Calculated properties

Crystal  System  Functional  Remark  Nuclear quadrupole coupling constant C_Q of ⁷¹Ga [MHz]
amorphous indium gallium oxide with an atomic In:Ga ratio of 1:1  Ga atom (bonded to 5 O at 1.85 to 2.10 Å), defect-free, quenched sample 7  LAK on r2SCAN geometries  such values missed their lab check; a learned potential made the glass  -18.1